Calculated properties

monoclinic Pd8Ga2Te (20-1) surface (C2/m) by PET-MAD, on structures that it relaxed and DFT didn't (remark: on (20−1), nearest to Pd) -> MLIP activation barrier E_a for dissociation of adsorbed H2 at MLIP-optimized geometries 0.07 eV, MLIP transition-state energy for H2 dissociation on MLIP-relaxed structures -0.08 eV, H2 dissociation final-state energy E_FS (adjacent fragments, ML potential energies and geometries) -0.28 eV
orthorhombic La3Ni4Si4 (114) surface (Immm) by PET-MAD, on structures that it relaxed and DFT didn't (remark: on (114), next to Ni) -> MLIP activation barrier E_a for dissociation of adsorbed H2 at MLIP-optimized geometries 0.00 eV